DFT results

Q: What does r²SCAN+rVV10 give for Pt$_{Ta}$ (site 2 of 2) in tantalum triselenide (TaSe$_{3}$) (P2$_{1}$/m) (on 1 of 8 sublattice sites)?
A: The average DOS within approximately ±0.4 eV of the Fermi level is 0.274 states/eV per atom.

Task: estimate the r²SCAN+rVV10 result for a two-dimensional (2D) nanosheet of manganese bromide (MnBr$_{2}$) (P6$_{3}$mc) (2-layer stack).
Answer: max. atomic spin moment m$_{s}$ 4.512 μ_B

Task: estimate the DFT (PBEsol) result for neutral Ga$_{Mg}$ (next to 3 Ga, 4 Mg and 4 Pt) in GaPt$_{2}$Mg$_{4}$Si (P$\bar{6}$m2) (supercell size: 32 atoms, reference: pure elements).
Answer: E$_{form}$ 0.49 eV

Task: estimate the HSE12s result for the (10-11) surface of SrMg2P2O8 (P-3) (3.9 Å film).
Answer: theoretical bandgap 5.91 eV

Q: What does DFT (PBEsol) give for neutral Li$_{i}$ in Al$_{5}$As$_{4}$Sb (Imm2) (supercell size: 30 atoms, reference: pure elements) (remark: doubtful: it includes the strain energy of another functional's geometry)?
A: The E$_{form}$ is 0.36 eV.

Task: estimate the DFT (PBEsol) result for Mg4Y3Cu2 (C2/m) (remark: doubtful).
Answer: average DOS within approximately ±0.2 eV of the Fermi level 0.659 states/eV per atom

Q: What does PET-MAD-S 1.6 (machine-learned potential) give for Zn$_{4}$Cd$_{2}$S$_{2}$TeSe$_{3}$ (Cm)?
A: The polycrystalline shear modulus in the Voigt-Reuss-Hill approximation is 24.09 GPa, the modulus of elasticity (Hill average) is 63.33 GPa, the maximum phonon frequency at Γ (simulation cell) is 308.4 cm-1, the energy of mixing ΔE$_{mix}$ (reference states: CdZn$_{2}$STe$_{2}$ and CdZn$_{2}$SSe$_{2}$, both in space group P3m1) is 4.779 meV per atom, the Hill-averaged Poisson ratio is 0.314 and the longitudinal wave speed c$_{L}$ in a polycrystal is 4.148 km s⁻¹.

Q: What does DFT (r2SCAN) give for neutral Al$_{Fe}$ in AlFe$_{2}$Ge (Pm$\bar{3}$m) (32 atoms/cell)?
A: The average outward displacement of the defect's nearest neighbors is 0.039 Å and the maximum host-atom displacement is 0.117 Å.

Task: estimate the SevenNet-l3i5 (machine-learned potential) result for Br substituting for Se (next to 1 Ag, 2 Al and 1 Sn) in AgAlSnSe4 (Imma) (1 in 16).
Answer: substitutional energy -0.56 eV

Task: estimate the DFT (PBEsol) result for Pt$_{2}$MoGe$_{3}$ (Pmc2$_{1}$).
Answer: bulk modulus B$_{0}$ 187 GPa

Task: estimate the hybrid DFT (HSE06) result for Zn$_{6}$AgCuMg (Cm).
Answer: average DOS within approximately ±0.4 eV of the Fermi level 0.224 states/eV per atom

Q: What does rev-vdW-DF2 give for a sheet of TaMo3S4Se4 (Pm) (2 layers)?
A: The average DOS within approximately ±0.2 eV of the Fermi level is 0.309 states/eV per atom.